formula, space group, system, method, remark, result
BST50, "Imm2, #44", -, rSCAN, doubtful: it includes the strain energy of another functional's geometry, heat of formation -3.4 eV per atom
Ca4BiAs, "I4mm, #107", -, PBEsol, -, atomic volume 29 Å³ per atom
CoMnO3, R-3, "+1.6% biaxial strain in the (0001) plane, other dimensions held", PBEsol, not the ground state; doubtful, E_strained − E_unstrained 5.842 meV per atom
Zn2SnGeO6, R3, +2.25% biaxial strain in the (0001) plane, GLLB-SC, -, conduction-band effective mass 0.25 m₀
KNaGeAs2, "Ima2, #46", (001) in-plane biaxial strain of -1.5%, PBE, -, length of lattice vector a 6.550 angstrom; unit-cell edge length b 6.698 angstrom; cell parameter along the c axis 13.10 angstrom; calculated density 3.289 g/cm3; mean distance to the closest neighbouring atom 2.782 angstrom; minimum distance from As to its nearest neighbors 2.477 angstrom
AgAuTcCl6, "R3, #146", -, optB88-vdW, -, N(E) within ~0.2 eV of E_F 1.035 states/eV per atom
Sn2Ta2TiSe10, "P3m1, #156", -, vdW-DF-cx, -, atomic volume 24 Å³ per atom
ordered SrGa1.5Al2.5, "P2, #3", P = 4 GPa, PBEsol, -, N(E) within ~0.2 eV of E_F 0.232 states/eV per atom